Within DFT-PBEsol, the band of the O-H stretch of OH bonded to Si (2 modes per cell) at the reacting site before the step Hf-O-H* + HfCl4 → Hf-O-HfCl3* + HCl (earlier: HfCl4 binds at O-H and loses Cl as HCl, then H2O replaces the grafted group's Cl with OH, releasing HCl (three times)) on α-cristobalite SiO2(101) with 4.9 single silanols per nm² (1.6 nm² cell) (remark: not checked against measurements; rough, from few k-points) is found to have a sum of the two in-plane components of the infrared intensity per cell of 550 km/mol.
Within DFT (r2SCAN), a Zn atom (bonded to 5 O; 2.72 Å from the defect) at interstitial H (charge -1; as H on metal; nearest metals Zn at 1.6 Å, Zn at 1.8 Å, Ga at 2.6 Å, Zn at 2.7 Å and In at 3.2 Å) in InGaZnO<sub>4</sub> in the amorphous state (remark: not checked against measurements; a learned potential made the glass; usually not the lowest form at this charge; without the cell's charged background, about 0.2 eV higher per unit of positive charge; with the core hole its sign may differ) is found to have an initial-state Zn 1s core-level binding energy shift relative to the Zn average in the defect-free film of -0.21 eV and a change in the atom's initial-state Zn 1s binding energy on introducing the defect of -0.08 eV.
Within r²SCAN ΔSCF on r²SCAN+rVV10 geometries, a C atom (in C7H9Ru; bonded to 3 C and Ru) of the adsorbed product of the step O-H* + Ru(EtCp)(dmpd) → O-Ru(EtCp)* + Hdmpd (dmpd = 2,4-dimethylpentadienyl) on hydroxylated (-111) face of monoclinic-phase HfO<sub>2</sub> bearing 2.3 terminal and 2.3 bridging OH groups per square nanometer (θ = 0.76 nm⁻²) (remark: its lab check passed, but had no case like this; the product may have lower forms) is found to have a BE(C 1s) relative to E<sub>vac</sub> of the surface prior to adsorption (single-line experimental calibration) of 290.18 eV.